Calculated properties

LuCuO2 (space group R-3m) was studied in BLYP (remark: without LO-TO splitting), where its maximum zone-center phonon frequency (no LO-TO splitting) equals 634 1/cm.

Ag2CdI4 (space group I-42m) (+2.4% biaxial strain in the (100) plane) was studied in GFN1-xTB (tight binding), where its calculated band gap equals 2.68 eV.

Co3V2O8 (space group P-1) was studied in hybrid DFT (HSE06), where its heat of formation equals -2.06 eV per atom.

Ga2S2Te (space group I41md) was studied in r2SCAN50, where its calculated band gap equals 5.45 eV.

Within hybrid DFT (HSE06), PtAg (space group P6_3/mmc, hexagonal) is found to have a volume per atom of 16.1 Å³/atom.

Within DFT (PBEsol), Na2AgF3 (space group Immm) (remark: without LO-TO splitting) is found to have a maximum zone-center phonon frequency (no LO-TO splitting) of 285 1/cm.

CuAu2In (space group P4/mmm) was studied in hybrid DFT (HSE06) (remark: doubtful: it includes the strain energy of another functional's geometry), where its heat of formation equals -0.14 eV per atom.

Within DFT (r2SCAN), ScAgCuIn (space group F-43m) (+1% biaxial strain in the (001) plane) is found to have a density ρ of 7.725 g cm⁻³, an average distance from each atom to its closest neighbor of 2.849 Å, a shortest Sc–X distance (X in the first shell) of 2.849 Å, a longest Sc–neighbour distance in the first coordination sphere of 2.849 Å and a strain perpendicular to the (001) plane of -1.384 %.

Within PET-OMAD-S (machine-learned potential), ZrAuZn2 (space group F-43m, cubic) (remark: without LO-TO splitting) is found to have a maximum zone-center phonon frequency (no LO-TO splitting) of 191 1/cm.

Pb2SiC (space group P3m1, trigonal) was studied in PET-MAD-S 1.6 (machine-learned potential), where its heat of formation equals 0.66 eV per atom.

LuRhH6 (space group R-3m, rhombohedral) was studied in DFT (PBEsol), where its Debye characteristic temperature from elastic data equals 428.0 K.

InSiS3 (space group P-31m, trigonal) (-0.5% biaxial strain in the (0001) plane) was studied in rVV10, where its lowest Γ-point phonon frequency excluding acoustic modes (imaginary reported as negative) equals 44.52 1/cm.